We ran RPBE on rescaled r2SCAN geometries on the Al-Ti pair (Al on Ru's site and Ti on Ru's site) in ruthenium (space group P63/mmc, #194) (96 atoms in the defect-free supercell) (remark: the same calculation in r2SCAN missed its lab check on indium's pairs in Cu and Ag) and found that its binding energy (of the most stable configuration found, positive if they attract) is 0.039 eV.
When the Ru-Ti pair (Ru on Cu's site and Ti on Cu's site) in Cu (space group Fm-3m) (108-site supercell, 3.61 Å apart, on lattice sites 3.57 Å apart, sharing 4 host neighbours) is calculated with DFT (r2SCAN) (remark: this method missed its lab check on indium's pairs in Cu and Ag; the interaction reaches far, so further shells and periodic images may matter), the binding energy (positive if they attract) is 0.098 eV.
We ran DFT (r2SCAN) on the Si-F pair (Si on Mo's site and F off-centre on a vacant Mo site) in Mo (space group Im-3m) (108-site supercell, 3.34 Å apart, on lattice sites 2.73 Å apart, sharing 1 host neighbour, F beside 5 Mo) (remark: this method missed its lab check on indium's pairs in Cu and Ag; may include binding to the vacancy beside F) and found that its binding energy (positive if they attract) is 0.141 eV.
When the Mn-O pair (Mn on Cu's site and interstitial O) in copper dialuminide (space group I4/mcm, #140) (θ phase, supercell of 96 sites, pair separation 3.84 Å, 1 common host neighbour, O coordinated by 4 Al) is calculated with DFT (r2SCAN) (remark: not checked against measurements; the functionals find different magnetic states), the binding energy (positive if they attract) is 0.076 eV.
We ran PBEsol on rescaled r2SCAN geometries on the C-N pair (C off-centre on a vacant Ni site and N off-centre on a vacant Ni site) in nickel monosilicide (space group Pnma, #62) (MnP structure type, 96-site cell, pair separation 2.80 Å (site separation 2.65 Å), no common host neighbour, C with 4 Si neighbours, N with 3 Si and 1 Ni neighbours) (remark: not checked against measurements; may include binding to the vacancies beside the guests; the interaction reaches far, so further shells and periodic images may matter) and found that its binding energy (positive if they attract) is 1.165 eV.